Calculated properties

mBJ run on Cd2HgSe3 (I-4m2, No. 119), As_{Se} (next to 4 Cd), site fraction 1/15 finished: calculated widest gap near the Fermi level = 0.986 eV, calculated gap between filled and empty levels = 0.000 eV
DFT-PBEsol run on Ag2CuPS4 (I-4), (100) surface, 11.1 Å film finished: calculated band gap = 1.5 eV
DFT-HSE06 run on Mg4AgIn5, (110) film, about 9 Å thick, with Cd for the outermost In finished: work function = 3.9 eV
DFT-r2SCAN run on (100) BeTl2SiTe4 surface (I-42m, No. 121), t_film = 8.3 Å finished: surface energy = 0.2 J/m²
DFT (LDA) run on Bi4As2S3 (P-3m1, No. 164), Vac_{S}[0] (3-fold site), 36-atom simulation cell finished: calculated widest gap near the Fermi level = 0.261 eV, calculated gap between filled and empty levels = 0.036 eV
DFT-r2SCAN run on Al3P2Sb (P-4m2), neutral Al vacancy (site 4 of 4), 48-atom cell finished: mean outward shift of the defect site's first shell of neighbours = -0.339 Å, largest shift of a host atom = 0.349 Å
HISS run on (100) Na2LiPSe4 surface (I-4, No. 82), t_film = 7.1 Å finished: calculated band gap = 3.4 eV
DFT-r2SCAN run on K2Hf2BrCl5 (Amm2, No. 38) (remark: doubtful) finished: density of states within about 0.4 eV of the Fermi level = 0.342 states/eV per atom
DFT-r2SCAN run on In3Ga3As4Sb2 (Pm, No. 6), Vac_{Ga}[0] (site 3 of 3), 24-atom supercell, elemental reference states finished: formation energy = 2.2 eV
DFT-r2SCAN run on V5Se3S (Cm, No. 8) finished: density of states within about 0.4 eV of the Fermi level = 0.670 states/eV per atom, energy of mixing from V5Se4 and V5S4 in the I4/m structure = 4.752 meV/atom
WC run on Sr2CaCr3Ni3P6 (F222) (remark: doubtful: it includes the strain energy of another functional's geometry) finished: formation energy = -0.8 eV per atom
DFT-HSE06 run on (0001) RhCo3 surface (P6_3/mmc, No. 194), t_film = 8.1 Å (remark: doubtful: the cells may be in different spin or electronic states, so their differences needn't come from the stated change) finished: work function = 4.4 eV